Pb2RhF8 in P-1 / r2SCAN / calculated VBM–CBM gap 0.4 eV
PbAc2MgO6 in P21/c / HSE06 / calculated VBM–CBM gap 3.5 eV
Na2SO4 in Pnma / HSE06 / calculated VBM–CBM gap 7.2 eV
Sr2Pd2Ag3 in C2/m / r2SCAN / calculated VBM–CBM gap 0.0 eV
Na2PuTiSe4 in P2/m / HSE06 / calculated VBM–CBM gap 1.0 eV
C6H7NS in Pc / HSE06 / calculated VBM–CBM gap 3.7 eV
C18H17F3N2 in P-1 / HSE06 / calculated VBM–CBM gap 3.7 eV
AgBi2S3Cl in P21/m / HSE06 / calculated VBM–CBM gap 1.4 eV
AlOF in Pnma / HSE06 / calculated VBM–CBM gap 7.5 eV
MoSe2 in P-6m2 / GW (G₀W₀@r²SCAN) / calculated VBM–CBM gap 1.4 eV; vs experimental value: MoSe2 (2H, P63/mmc): band gap = 1.09 eV (bulk)
Au4InSi in P-1 / r2SCAN / calculated VBM–CBM gap 0.0 eV
Ba2MgAl2As4 in C2/m / HSE06 / calculated VBM–CBM gap 0.8 eV